DFT results

## ordered Ge₀.₇₅Si₀.₂₅ (Pmma, orthorhombic), +1.5% biaxial strain parallel to (010)
PBEsol results
volume: 22 Å³/atom

## CsKAg2O4 (C2), -2% biaxial strain in the (001) plane
B3PW91 results
calculated band gap: 3.1 eV

## VIn₂AsO₈ (Amm2, orthorhombic)
HSE06 results
remark: doubtful: it includes the strain energy of another functional's geometry
energy of mixing from InVO4 and InAsO4 in the Cmcm structure: 2.336 meV/atom

## FeRbSe₂ (I4̄m2, tetragonal)
SevenNet-0 (machine-learned potential) results
remark: not the ground state
elastic constant C44: 12.71 GPa
Poisson's ratio (Hill average): 0.288
longitudinal speed of sound in a polycrystal: 3.071 km/s
transverse speed of sound in a polycrystal: 1.675 km/s
elastic Debye temperature: 181.6 K

## AlGa₅P₆ (P3m1, trigonal)
HSE06 results
calculated smallest direct gap: 2.619 eV

## ordered HgSe₀.₄Te₀.₆ (R3m, rhombohedral)
PBEsol results
volume: 32 Å³/atom

## BaSr3Ca2S6 (Cm)
r2SCAN results
formation energy: -2.5 eV/atom

## Ni4GeSi (P4/mmm)
MACE-MPA-0 (machine-learned potential) results
remark: doubtful: it relaxed to a cell whose proportions differ from the given one's by over 8%
volume: 13 Å³/atom

## AlZnNi₃Y (P2/m, monoclinic)
HSE06 results
volume: 15 Å³/atom

## GaSbO₄ (P2/c, monoclinic)
HSE06 results
formation energy: -1.6 eV/atom

## MoPd₄ (R3̄m, rhombohedral), lattice parameters set to Ta₄Mo values
optB86b-vdW results
calculated band gap: 0.0 eV

## Ti4O (Pm-3m)
TASK results
calculated band gap: 0.0 eV